First-principles data

Ba1 O1 Se1 Sr1 [P4/mmm] (in the BaSrOS lattice) was studied in PBE, where its average nearest-neighbor distance equals 2.891 angstrom and its average Se-site bond length (6 nearest neighbors) equals 2.950 angstrom.